First-principles data

Within DFT-LDA, Ge$_2$InSbTe$_5$ in No. 156 is found to have a density of states within about 0.4 eV of the Fermi level of 0.330 states/eV per atom.

Within vdW-DF-cx, hafnium zirconium sulfide (HfZrS$_4$) in No. 164 (under +1.5% of biaxial strain in the (0001) plane) is found to have a calculated widest gap near the Fermi level of 0.719 eV and a calculated gap between filled and empty levels of 0.719 eV.

An isolated sheet of niobium sulfide (NbS$_2$) was studied in GGA-PBEsol, where its density of states within about 0.4 eV of the Fermi level equals 0.678 states/eV per atom.

The (001) facet of zirconium tantalum carbide (ZrTa$_2$C$_3$) in No. 71 (14.5 Å film) was studied in GGA-PBE, where its work function equals 4.23 eV.

The (10-10) facet of aluminum indium nitride (Al$_2$InN$_3$) in No. 164 (13.1 Å film) was studied in PBE+D3(BJ), where its work function equals 4.46 eV.

Hafnium on the tantalum site in tantalum niobium nitride (TaNbN$_2$) in No. 44 (1 in 9) was studied in SCAN, where its calculated widest gap near the Fermi level equals 0.542 eV and its calculated gap between filled and empty levels equals 0.000 eV.

The (110) surface of Sn2S3Te in Imm2 (10.9 Å film) was studied in GGA-PBE, where its mean distance to the nearest neighbour equals 2.618 Å, its distance between the film's outermost nuclei equals 9.341 Å and its shortest distance between two atoms equals 2.496 Å.

manganese rhenium germanide (MnReGe$_2$) in No. 4 was studied in GGA-PBEsol, where its calculated band gap equals 0.00 eV.